DFT results

At the DFT (r2SCAN) level, Zr2Al3 (P4/m) shows an unscreened Drude plasma frequency ħω_p of 3.42 eV, a lowest bare plasma energy over all polarisations of 3.13 eV, a ħω of the lowest plasmon of 16.38 eV, a percentage of solar radiation absorbed by an opaque slab of 44 %, a T$_{vis}$ of a 10 nm film of 25 % and a hyperbolic bandwidth of 0.00 eV.